Relaxed structures from a DFT study of Ru(Me-amd)2(CO)2 adsorbed on Ru(10-15) precovered with 5.9 CO per nm²

They can include metastable forms and reference structures, such as a clean host or a free molecule. Learned potentials proposed many of the starting structures, and made any amorphous part.

A slab (C20H18N4O12Ru101), relaxed in rev-vdW-DF2 with the first 50 atoms held:
155
Lattice="14.2115 0 0 -6.4626 11.9131 0 0 0 25" pbc="T T F"
Ru 7.378 0.919 6
Ru 6.086 3.301 6
Ru 4.793 5.684 6
Ru 3.501 8.067 6
Ru 2.208 10.449 6
Ru 0.273 0.148 6.134
Ru -1.02 2.53 6.134
Ru -2.312 4.913 6.134
Ru -3.605 7.296 6.134
Ru -4.897 9.678 6.134
Ru 4.793 1.058 6.803
Ru 3.501 3.441 6.803
Ru 2.208 5.824 6.803
Ru 0.916 8.206 6.803
Ru -0.377 10.589 6.803
Ru 11.899 0.287 6.937
Ru 10.607 2.67 6.937
Ru 9.314 5.053 6.937
Ru 8.022 7.435 6.937
Ru 6.729 9.818 6.937
Ru 2.208 1.198 7.607
Ru 0.916 3.581 7.607
Ru -0.377 5.963 7.607
Ru -1.669 8.346 7.607
Ru -2.962 10.729 7.607
Ru 9.314 0.427 7.741
Ru 8.022 2.81 7.741
Ru 6.729 5.192 7.741
Ru 5.437 7.575 7.741
Ru 4.144 9.957 7.741
Ru -0.377 1.338 8.411
Ru -1.669 3.72 8.411
Ru -2.962 6.103 8.411
Ru -4.254 8.485 8.411
Ru -5.547 10.868 8.411
Ru 6.729 0.567 8.544
Ru 5.437 2.949 8.544
Ru 4.144 5.332 8.544
Ru 2.852 7.714 8.544
Ru 1.559 10.097 8.544
Ru 11.25 1.477 9.214
Ru 9.957 3.86 9.214
Ru 8.665 6.242 9.214
Ru 7.372 8.625 9.214
Ru 6.08 11.008 9.214
Ru 4.144 0.706 9.348
Ru 2.852 3.089 9.348
Ru 1.559 5.471 9.348
Ru 0.267 7.854 9.348
Ru -1.026 10.237 9.348
Ru 8.639 1.604 10
Ru 7.346 3.988 9.98
Ru 6.066 6.369 10.004
Ru 4.774 8.775 10
Ru 3.492 11.135 9.999
Ru 1.572 0.841 10.134
Ru -1.021 5.609 10.138
Ru -2.313 7.99 10.144
Ru -3.579 10.371 10.136
Ru 0.265 3.222 10.151
Ru 6.08 1.748 10.825
Ru 4.772 4.137 10.823
Ru 3.5 6.528 10.79
Ru 2.193 8.87 10.798
Ru 0.897 11.287 10.778
Ru 11.873 3.365 10.925
Ru 10.586 5.732 10.939
Ru 9.313 8.13 10.943
Ru 8.028 10.543 10.904
Ru 13.185 0.974 10.971
Ru 3.464 1.871 11.623
Ru 2.162 4.234 11.601
Ru -0.41 9.029 11.611
Ru 10.601 1.105 11.664
Ru 9.302 3.464 11.702
Ru 7.978 5.93 11.685
Ru 0.865 6.654 11.677
Ru 6.725 8.269 11.681
Ru 5.45 10.681 11.696
Ru -1.668 11.439 11.656
Ru 0.912 2.007 12.339
Ru -1.738 6.767 12.328
Ru -0.469 4.352 12.393
Ru -4.275 11.545 12.408
Ru 7.996 1.235 12.513
Ru 5.407 6.051 12.462
Ru 4.181 8.428 12.526
Ru -2.986 9.072 12.452
Ru 2.788 10.785 12.555
Ru 6.73 3.654 12.656
Ru 8.597 9.289 13.107
Ru 12.5 2.091 13.194
C 8.438 4.622 13.189
Ru 9.913 6.933 13.176
Ru 7.403 11.66 13.2
Ru 4.202 3.805 13.343
Ru 11.188 4.458 13.298
Ru 1.626 8.614 13.292
C 6.404 9.644 13.346
Ru 0.232 10.893 13.309
Ru 5.464 1.393 13.379
C 10.341 2.366 13.389
Ru 2.889 6.232 13.389
C 0.997 5.668 13.53
O 9.485 1.957 14.21
O 9.168 5.056 14.172
O 5.568 9.175 14.173
C 5.892 4.202 14.426
O 0.245 5.142 14.354
C 3.279 11.03 14.37
C -4.417 11.419 14.426
H -0.61 8.732 14.454
N -2.715 8.753 14.56
H -1.343 7.107 14.655
C 2.847 7.75 14.741
C 12.683 1.137 14.844
N 9.135 8.28 14.805
Ru -2.536 10.939 14.751
C 3.304 5.021 14.876
C -2.285 4.282 15.04
C -1.415 8.178 14.956
C -3.775 7.941 15.1
O -5.445 11.672 15.061
N 4.643 0.933 15.217
N -0.207 11.168 15.239
C 6.015 0.671 15.369
H 7.111 8.226 15.38
O 6.224 4.603 15.496
O 3.559 11.166 15.482
H 2.942 2.056 15.692
C 8.073 7.85 15.738
H 8.008 6.753 15.808
O 3.072 8.054 15.862
O 12.62 0.802 15.958
H 7.952 1.3 16.046
O 3.167 4.757 16.013
H -1.265 8.226 16.046
C 3.925 1.827 16.123
O -1.933 4.188 16.139
H 6.701 2.54 16.207
H 0.612 9.454 16.16
C 6.894 1.467 16.288
H 4.475 2.76 16.29
C -3.536 7.127 16.349
H 9.92 6.338 16.441
H -2.561 6.639 16.366
C 0.452 10.514 16.379
C -2.967 10.655 16.532
H 1.437 10.96 16.577
H 8.272 8.27 16.736
H 3.774 1.328 17.096
H -3.611 7.774 17.241
H 6.724 1.17 17.338
H -0.167 10.608 17.288
O -3.309 10.453 17.622
